Crystal	Method	Remark	Electron barrier [eV]	Hole barrier [eV]
monolayer MoTe2 on Ti(10-10)	r²SCAN+rVV10 with HSE06 band edges	the sheet didn't stay whole; this method failed a lab check: a barrier's change between two contacts, against spectra	0.742	0.634